First-principles data

We ran HSE06-D3(BJ) on r2SCAN+rVV10 geometries on a parallel bilayer of MoSi2N4 in AbBcBbA AbBcBbA stacking (compressed along the stacking direction at 4 GPa, stacking written bottom first, anions in caps) (remark: not checked against measurements; sensitive to the layer spacing, which this method didn't relax) and found that its energy (enthalpy) relative to AbBcBbA BcCaCcB stacking is 167.46 meV per unit cell.